{"formula": "Σ3 (110) twist grain boundary in fluorite NiSi2", "xc": "r²SCAN", "site-to-nucleus distance of the largest interstitial site [angstrom]": 2.34}
{"formula": "symmetric Σ57 (227) tilt boundary about [1-10] in bcc-W", "xc": "r²SCAN", "site-to-nucleus distance of the largest interstitial site [angstrom]": 2.29}
{"formula": "(30-31) twin–matrix interface in WC-type WC", "xc": "r²SCAN", "site-to-nucleus distance of the largest interstitial site [angstrom]": 2.01}
{"formula": "Σ25 (534)[11-2] symmetric tilt grain boundary in rock-salt TiN", "xc": "r²SCAN", "site-to-nucleus distance of the largest interstitial site [angstrom]": 1.98}
{"formula": "CsCl-type RuAl with a Σ13 (510)[001] symmetric tilt grain boundary", "xc": "r²SCAN", "site-to-nucleus distance of the largest interstitial site [angstrom]": 2.21}
{"formula": "Σ29 [11-2](423) STGB in FCC Au", "xc": "r²SCAN", "site-to-nucleus distance of the largest interstitial site [angstrom]": 2.33}
{"formula": "Σ29 (520)[001] symmetric tilt grain boundary in bcc Mo", "xc": "r²SCAN", "site-to-nucleus distance of the largest interstitial site [angstrom]": 2.15}
{"formula": "Σ5 (430)/(100)[001] asymmetric tilt grain boundary in fluorite CoSi2", "xc": "r²SCAN", "remark": "may include another fault beside the boundary; a lower structure may exist", "site-to-nucleus distance of the largest interstitial site [angstrom]": 2.43}
{"formula": "Fe (bcc) Sigma 11 CSL grain boundary (symmetric tilt, plane (332), rotation axis [1-10])", "xc": "r²SCAN", "remark": "r2SCAN probably overstates its magnetism", "site-to-nucleus distance of the largest interstitial site [angstrom]": 1.83}
{"formula": "Σ73 (981)[-111] symmetric tilt grain boundary in fcc Al", "xc": "r²SCAN", "remark": "a lower structure may exist; may depend on the cell's size", "site-to-nucleus distance of the largest interstitial site [angstrom]": 2.17}
{"formula": "Σ79 (11 1 6)[11-2] symmetric tilt grain boundary in bcc Ta", "xc": "r²SCAN", "site-to-nucleus distance of the largest interstitial site [angstrom]": 2.13}
{"formula": "the asymmetric 44.4° grain boundary (1 -11 5)/(-1 -1 1) (Σ21) in CsCl-type NiAl", "xc": "r²SCAN", "site-to-nucleus distance of the largest interstitial site [angstrom]": 2.06}
{"formula": "Σ77 (645)[11-2] symmetric tilt grain boundary in CsCl-type IrAl", "xc": "r²SCAN", "site-to-nucleus distance of the largest interstitial site [angstrom]": 2.25}
{"formula": "50°-misoriented asymmetric (-3 0 1)/(-5 -1 8) grain boundary in C11b-phase WSi2", "xc": "r²SCAN", "remark": "a lower structure may exist", "site-to-nucleus distance of the largest interstitial site [angstrom]": 2.38}
{"formula": "the (31-41) twin boundary in hcp Ti", "xc": "r²SCAN", "remark": "r2SCAN puts another bulk phase lower; may depend on the cell's size; the boundary is a wide layer", "site-to-nucleus distance of the largest interstitial site [angstrom]": 2.04}
{"formula": "(21-34) twin boundary of WC-structured MoP", "xc": "r²SCAN", "site-to-nucleus distance of the largest interstitial site [angstrom]": 2.18}
{"formula": "78.6° [110] asymmetric tilt grain boundary (0 0 1)/(-7 7 2) in fcc Cu", "xc": "r²SCAN", "remark": "a lower structure may exist; may depend on the cell's size", "site-to-nucleus distance of the largest interstitial site [angstrom]": 1.94}
{"formula": "asymmetric 52.2° grain boundary (3 -4 0)/(2 -11 10) (Σ75) in bcc Nb", "xc": "r²SCAN", "remark": "may depend on the cell's size", "site-to-nucleus distance of the largest interstitial site [angstrom]": 2.31}
{"formula": "the Σ19 (331)[1-10] symmetric tilt grain boundary in diamond-cubic Ge", "xc": "r²SCAN", "site-to-nucleus distance of the largest interstitial site [angstrom]": 2.81}
{"formula": "the Σ19 (331)[1-10] symmetric tilt grain boundary in diamond-cubic C", "xc": "r²SCAN", "site-to-nucleus distance of the largest interstitial site [angstrom]": 1.78}
{"formula": "the (50-51)[1-210] symmetric tilt grain boundary in hcp Ru", "xc": "r²SCAN", "site-to-nucleus distance of the largest interstitial site [angstrom]": 2.18}
{"formula": "Σ21 (4-21)[11-2] symmetric tilt grain boundary in rock-salt HfN", "xc": "r²SCAN", "site-to-nucleus distance of the largest interstitial site [angstrom]": 2.11}
{"formula": "Σ17 (223) twin boundary in B20 CoSi", "xc": "r²SCAN", "remark": "r2SCAN probably overstates its magnetism; a lower structure may exist", "site-to-nucleus distance of the largest interstitial site [angstrom]": 2.10}
{"formula": "diamond-cubic Si Σ3 (110)/(114)[1-10] ATGB", "xc": "r²SCAN", "remark": "may depend on the cell's size", "site-to-nucleus distance of the largest interstitial site [angstrom]": 2.94}
{"formula": "Σ29 (423)[11-2] symmetric tilt grain boundary in CsCl-type RhAl", "xc": "r²SCAN", "site-to-nucleus distance of the largest interstitial site [angstrom]": 2.16}
{"formula": "the asymmetric 56° grain boundary (-1 1 -10)/(1 0 1) in C11b MoSi2", "xc": "r²SCAN", "site-to-nucleus distance of the largest interstitial site [angstrom]": 2.28}